Simulation summary

* orthorhombic Al3AsP2 (space group Pmm2, #25), +1.2% shear strain between [001] and [100]: DFT-PBE electron effective mass 0.31 m0
* rhombohedral ordered Mg0.2Cd0.2Zn0.6Te (space group R3m, #160): DFT-PBE electron effective mass 0.08 m0
* monoclinic AlGa2N6Sc3 (space group Cm, #8), at 4 GPa: DFT-PBE electron effective mass 0.34 m0
* monoclinic GeHf5N8 (space group Pm, #6): PW91 (remark: doubtful) electron effective mass 0.45 m0
* monoclinic S6SnZn4 (space group Cc, #9): DFT-PBE electron effective mass 0.25 m0
* MgPb4Se2Te3 (space group I-4m2): DFT-PBEsol electron effective mass 0.55 m0
* cubic ordered Sn0.25Si0.75C (space group P-43m, #215), +1% biaxial strain in the (111) plane, other dimensions held: mBJ+SOC electron effective mass 0.46 m0
* tetragonal ordered SrZr0.5Hf0.5O3 (space group P4mm, #99): vdW-DF-C09 electron effective mass 0.56 m0
* sulvanite Cu3NbS4 (space group P-43m, #215), -1% uniaxial strain along [001]: DFT (LDA) electron effective mass 1.18 m0
* trigonal LaO6Sc2Y (space group P-3m1, #164), +5.4% shear strain between [11-20] and [0001]: r2SCAN+rVV10 electron effective mass 0.93 m0
* tetragonal GaO6Sr2Ta (space group I4/m, #87), +1% biaxial strain in the (001) plane, other dimensions held: mBJ electron effective mass 1.72 m0
* monoclinic ClO4PSc4 (space group C2/m, #12): DFT (LDA) (remark: doubtful) electron effective mass 0.83 m0
* pre-perovskite O3PbTi, +1.5% biaxial strain in the (001) plane: DFT-PBE electron effective mass 1.09 m0
* cubic perovskite KNiF3 (space group Pm-3m), +1.2% uniaxial strain along [110]: DFT-PBE (remark: doubtful) electron effective mass 2.28 m0
* Ba2AlTaO6 (space group P4/mmm): DFT-PBE electron effective mass 0.44 m0
* B-O5Ta2, +2.25% biaxial strain in the (010) plane, other dimensions held: DFT (r2SCAN) (remark: doubtful) electron effective mass 1.29 m0
* trigonal ordered Ga0.625Al0.375N (space group P3m1, #156), on the lattice of In5Al3N8: DFT-PBE electron effective mass 0.11 m0
* monoclinic Al4GaN6Y (space group Cm, #8), +0.5% biaxial strain in the (001) plane: DFT-PBE electron effective mass 0.28 m0
* orthorhombic ordered BaZr0.5Ti0.5O3 (space group Amm2, #38): DFT (LDA) electron effective mass 0.63 m0
* InAlN2 (space group P-4m2): PBE+D3(BJ) electron effective mass 0.16 m0
* monoclinic ordered Sc0.625Al0.375N (space group Pm, #6): vdW-DF-C09 (remark: doubtful) electron effective mass 0.30 m0
* monoclinic ordered GaP0.25As0.75 (space group Pc, #7), +2% biaxial strain in the (010) plane: DFT (r2SCAN) electron effective mass 0.06 m0; vs expt.: GaP0.25As0.75 (alloy, F-43m): electron mass 0.15 m_e (5.7e+18 carriers per cm³, 300 K, n-type, reflectivity and Faraday rotation)
* trigonal GaIn2P3 (space group P3m1, #156): DFT-PBEsol electron effective mass 0.07 m0
* monoclinic Pb2Se4Si (space group P21/c, #14), -0.75% biaxial strain in the (001) plane: DFT-PBEsol electron effective mass 0.50 m0